Simulation summary

r2SCAN+rVV10 gives a surface O atom (bonded to Zn, and to Mo of the adsorbate; accepting an H bond from O; 0.6 Å above the adsorbate-free surface's top heavy atom) beside intact adsorbed MoO2Cl2 on hydroxylated wz-ZnO(0001) (5.6 μ-OH nm⁻²) (areal coverage of 0.92 per square nanometer) (remark: the slab has an unscreened polarization field; partly dissociated, with a bond stretched by over 18%; a bond of the surface opens) a d_O-Zn of 2.02 Å, a surface–adsorbate O–Mo bond length of 1.78 Å and a length of the hydrogen bond accepted from oxygen, measured between H and the acceptor of 1.92 Å.